[r2SCAN] BaNiP (Cmce): 400–700 nm absorption cross section per volume of a sphere in water in the small-particle limit = 20 μm²/μm³, 700–1350 nm absorption cross section per volume of a sphere in water in the small-particle limit = 4.3 μm²/μm³
[r2SCAN] CaLa2Pt (R3m, no. 160): 400–700 nm absorption cross section per volume of a sphere in water in the small-particle limit = 38 μm²/μm³, 700–1350 nm absorption cross section per volume of a sphere in water in the small-particle limit = 6.7 μm²/μm³
[r2SCAN] Ir4GaAl3 (P4/mmm, no. 123): 400–700 nm absorption cross section per volume of a sphere in water in the small-particle limit = 15 μm²/μm³, 700–1350 nm absorption cross section per volume of a sphere in water in the small-particle limit = 6.3 μm²/μm³
[r2SCAN] CaMg3Rh (P2_1/m, no. 11): 400–700 nm absorption cross section per volume of a sphere in water in the small-particle limit = 24 μm²/μm³, 700–1350 nm absorption cross section per volume of a sphere in water in the small-particle limit = 4.0 μm²/μm³
[r2SCAN] LiCo2Ge (Fm-3m, no. 225): 400–700 nm absorption cross section per volume of a sphere in water in the small-particle limit = 21 μm²/μm³, 700–1350 nm absorption cross section per volume of a sphere in water in the small-particle limit = 5.7 μm²/μm³
[r²SCAN+rVV10] Sr2PtCu (R3m, no. 160): 400–700 nm absorption cross section per volume of a sphere in water in the small-particle limit = 30 μm²/μm³, 700–1350 nm absorption cross section per volume of a sphere in water in the small-particle limit = 11 μm²/μm³
[r2SCAN] ZrFePt2 (I4/mmm): 400–700 nm absorption cross section per volume of a sphere in water in the small-particle limit = 11 μm²/μm³, 700–1350 nm absorption cross section per volume of a sphere in water in the small-particle limit = 4.3 μm²/μm³
[r2SCAN] Zr4CON2 (P2/m, no. 10): 400–700 nm absorption cross section per volume of a sphere in water in the small-particle limit = 42 μm²/μm³, 700–1350 nm absorption cross section per volume of a sphere in water in the small-particle limit = 2.8 μm²/μm³